DFT results

| Crystal | Space group | Functional | Average QTAIM atomic volume of Er [Å³] | Average QTAIM atomic volume of H [Å³] |
|---|---|---|---|---|
| trigonal ErH3 | P-3c1 | DFT (r2SCAN) | 13.9 | 7.5 |